Simulation summary

crystal	space group	system	theory	ionization potential [eV]
Ba2ZnTeO6	R-3m, #166	(10-11) face, half a plane of Te termination above ZnO2, from the bulk band edges	r2SCAN meta-GGA	5.50
Ca5Te3O14	Cmce	(110) surface, ending in O over Ca, from the bulk band edges	r2SCAN meta-GGA	4.79
MgZnMnF6	P-31c, #163	(10-11) face, F termination above F and Zn, from the bulk band edges	r2SCAN+U	6.68
LaAuO3	Pbcm, #57	(100) face, LaO2 termination above O, from the bulk band edges	HSE06 hybrid DFT	6.05
Ba2Cu3VS6	C2/c, #15	(110) face, S termination above S and Ba, from the bulk band edges	r2SCAN meta-GGA	4.86
CaGe2O5	P-1	(100) surface, ending in O over Ca, from the bulk band edges	r2SCAN meta-GGA	7.70
GeSb2Te4	Pbam, #55	(100) face, Sb termination above Te and Te, from the bulk band edges	r2SCAN+rVV10	4.38
Ba3Ir(CN)3	P63/m, #176	(11-20) face, N (out of BaN) termination above Ba, N, C, Ba (out of BaN) and BaCN, from the bulk band edges	HSE06 hybrid DFT	2.24